Simulation summary

[LDA] rhombohedral ferric selenide in #167: density of states within about 0.2 eV of the Fermi level = 0.716 states/eV per atom
[HSE06] V2MoGe2 in P4/mbm: lowest optical phonon at the zone centre (negative if imaginary) = 50.78 cm⁻¹